Simulation summary

Q: What does HSE06 give for ordered In0.75Ga0.25As (Pm-3m) (remark: doubtful: the cell and its end members may not have kept one structure)?
A: The E_mix (ref. InAs and GaAs, both Fm-3m) is 29.34 meV per atom.

Q: What does HISS give for the SrZn3(100) surface (Pmmn) (6.4-Å-thick slab)?
A: The DOS within ~0.2 eV of EF is 0.423 states/eV per atom.

Q: What does r2SCAN-L give for InGaS2 (C2/c)?
A: The formation energy is -0.67 eV atom⁻¹.

Q: What does GAM give for W substituting for Sc (13-fold site) in Sc4HfRu (P4/mmm) (1 in 16) (remark: doubtful: it includes the strain energy of another functional's geometry)?
A: The ΔE_sub is 1.80 eV.

Q: What does HSE06 give for Ca3Ag2Zn (Cmmm)?
A: The DOS within ~0.2 eV of EF is 0.685 states/eV per atom.

Q: What does vdW-DF3-opt1 give for the K2CuIrH6(11-20) surface (P-3m1) (8.4-Å-thick slab)?
A: The conduction band minimum below the vacuum level is 2.47 eV.

Task: estimate the PBEsol result for a neutral Dy vacancy in Heusler DyAg2In (supercell size: 32 atoms).
Answer: total spin moment ms of the cell 33.48 μB and largest atomic spin magnetic moment 4.713 μB

Task: estimate the revTPSS result for InPS3 (Immm) (remark: doubtful: it includes the strain energy of another functional's geometry).
Answer: formation energy -0.23 eV atom⁻¹

Q: What does HSE06+D3(BJ) give for In8Te2Se3S3 (Cm) (remark: doubtful: it includes the strain energy of another functional's geometry)?
A: The formation energy is -0.55 eV atom⁻¹.

Q: What does rVV10 give for a Ge-for-Se substitution (site 1 of 4) in 4Ha-TaSe2 (1/24 substitution)?
A: The DOS within ~0.4 eV of EF is 0.681 states/eV per atom.

Q: What does r2SCAN give for Zr4PtIn3 (P4/mmm)?
A: The DOS within ~0.4 eV of EF is 0.685 states/eV per atom.

Task: estimate the PET-OMat-S (machine-learned potential) result for Sc6AgTe2 (P-62m).
Answer: G_Hill 33.39 GPa, E_Hill 86.51 GPa, C11 112.6 GPa, C12 59.96 GPa, C13 51.43 GPa and C33 90.10 GPa

Task: estimate the r2SCAN result for a Pt-for-Ir substitution in Sr5Ir3O12 (P-62m) (1/6 substitution).
Answer: a-axis length 9.862 angstrom, lattice parameter c 3.269 angstrom, average distance from the impurity site to the 6 nearest atoms 2.049 angstrom and per-atom volume change ΔV/V0 0.294 %

Q: What does r2SCAN give for the KScRu2O6(100) surface (Imm2) (8.4-Å-thick slab)?
A: The magnetic moment is 0.40 μB per atom.

Q: What does mBEEF give for neutral antisite Y on the Al sublattice in YCu3Al2 (P6/mmm) (supercell size: 54 atoms)?
A: The DOS within ~0.4 eV of EF is 0.411 states/eV per atom.

Task: estimate the SCAN+rVV10 result for a Na-for-Ca substitution in CaScSe2 (P4/mmm) (1/8 substitution) (remark: doubtful: it includes the strain energy of another functional's geometry).
Answer: ΔE_sub 0.81 eV

Task: estimate the MACE-MPA-0+D3(BJ) (machine-learned potential) result for the ordered InAs0.2Sb0.8(010) surface (Cm) (4.6-Å-thick slab).
Answer: γ_surf 0.51 J m⁻²

Q: What does HSE06 give for a neutral N vacancy in a sheet of CuC3NH4I (supercell size: 40 atoms)?
A: The calculated energy of the lowest unoccupied state relative to the highest occupied state is 0.680 eV, the total spin moment ms of the cell is 1 μB and the largest atomic spin magnetic moment is 0.093 μB.

Task: estimate the PBEsol result for Pd8CuSi2 (Immm).
Answer: atomic volume 14.0 Å³ per atom

Q: What does HSE06 give for the K2Mg2Si2O7(10-10) surface (P-31m) (13.2-Å-thick slab)?
A: The calculated direct band gap is 4.632 eV.

Task: estimate the r2SCAN+SOC result for a neutral P vacancy in Na4Ag2PSb (Amm2) (relative to the pure elements, supercell of 32 atoms) (remark: doubtful: it includes the strain energy of another functional's geometry).
Answer: energy of formation 2.41 eV

Task: estimate the PBEsol+SOC result for stannite Cu2FeSnS4 (remark: not the ground state).
Answer: DOS within ~0.2 eV of EF 0.408 states/eV per atom, largest atomic spin magnetic moment 2.953 μB and max. abs. orbital moment on a single atom 0.049 μB

Q: What does HISS give for the MgCdZnSe3(010) surface (Imm2) (4.2-Å-thick slab)?
A: The IP is 6.83 eV.

Task: estimate the r2SCAN result for Ag3TaSSe3 (R3m).
Answer: C33 33.50 GPa, C44 14.70 GPa, Poisson's ratio νH in the Hill approximation 0.302, polycrystalline longitudinal sound velocity 2.571 km s⁻¹, transverse elastic wave velocity in the polycrystal 1.370 km s⁻¹ and θD from elastic constants 147.4 K